Calculated properties

At the r²SCAN+U and HSE06 level, La₂ZnMnO₆ (C2/m, monoclinic) shows an electronic permittivity of 5.31, an ionic permittivity of 21.4, a refractive index of 2.30, a birefringence of 0.045, a reflectance below the gap of 0.156 and an electronic polarisability of 16.6 Å³ per formula unit.
At the r2SCAN level, cesium hexafluorohafnate (Cs₂HfF₆) (P-3m1, trigonal) shows an electronic permittivity of 2.23, an ionic permittivity of 5.05, a refractive index of 1.49, a birefringence of 0.024, a reflectance below the gap of 0.039 and an electronic polarisability of 12.2 Å³ per formula unit.
According to r²SCAN+U+rVV10 and HSE06, Ba₂VSe₄ (P2₁/m, monoclinic) has an electronic permittivity of 6.03, an ionic permittivity of 6.25, a refractive index of 2.45, a birefringence of 0.275, a reflectance below the gap of 0.177 and an electronic polarisability of 31.6 Å³ per formula unit.
At the HSE06 level, Li₁₀PbSi₂O₁₀ (C2/m, monoclinic) shows an electronic permittivity of 2.98, a refractive index of 1.73, a birefringence of 0.057, a reflectance below the gap of 0.071 and an electronic polarisability of 21.5 Å³ per formula unit.
According to HSE06, Cs₂Th(AsO₄)₂ (I4₁/amd, tetragonal) has an electronic permittivity of 2.81, a refractive index of 1.68, a birefringence of 0.015, a reflectance below the gap of 0.064 and an electronic polarisability of 22.6 Å³ per formula unit.
At the HSE06 level, Sm3GaO6 (Cmc21) shows an electronic permittivity of 3.76, a refractive index of 1.94, a birefringence of 0.031, a reflectance below the gap of 0.102 and an electronic polarisability of 16.3 Å³ per formula unit.
According to r²SCAN and HSE06, BaCuTeO₆ (P312, trigonal) has an electronic permittivity of 5.72, an ionic permittivity of 6.89, a refractive index of 2.39, a birefringence of 0.728, a reflectance below the gap of 0.168 and an electronic polarisability of 19.3 Å³ per formula unit.
According to r²SCAN+U and HSE06, La₄MgTi₃O₁₂ (P-1, triclinic) has an electronic permittivity of 4.94, an ionic permittivity of 23.4, a refractive index of 2.22, a birefringence of 0.064, a reflectance below the gap of 0.144 and an electronic polarisability of 33.7 Å³ per formula unit.
At the r2SCAN level, Ti₂SnO₆ (P-31m, trigonal) (remark: has imaginary modes) shows an electronic permittivity of 5.65, a refractive index of 2.38, a birefringence of 0.273, a reflectance below the gap of 0.166, an electronic polarisability of 14.1 Å³ per formula unit and a highest polar longitudinal frequency of 769 cm-1.
According to HSE06, Suzuki-type Li₆MgBr₈ (Fm-3m, cubic) has an electronic permittivity of 3.20, a refractive index of 1.79, a birefringence of 0.000, a reflectance below the gap of 0.080 and an electronic polarisability of 33.4 Å³ per formula unit.
At the r2SCAN level, Ta₂Ir₂InSb (I-42d, tetragonal) shows an electronic permittivity of 17.2, an ionic permittivity of 8.52, a refractive index of 4.15, a birefringence of 0.012, a reflectance below the gap of 0.374 and an electronic polarisability of 23.9 Å³ per formula unit.
According to HSE06, NaCdSbS₃ (C2/c, monoclinic) has an electronic permittivity of 6.16, a refractive index of 2.48, a birefringence of 0.126, a reflectance below the gap of 0.181 and an electronic polarisability of 21.4 Å³ per formula unit.